With PBE0@PBE, we obtain for MgHg3Zn4S8 (Pm) a calculated direct band gap of 2.478 eV. With HSEsol, we obtain for InSc3AlN5 (Cm) a calculated direct band gap of 2.612 eV. With HSE06@PBE, we obtain for Hf4ZrS2Se8 (P-3m1) a calculated direct band gap of 2.133 eV. Calculations on LiNbS3 (R-3) (under uniaxial strain of +1.5% in the [1-100] direction) with PBE yield a calculated direct band gap of 1.108 eV.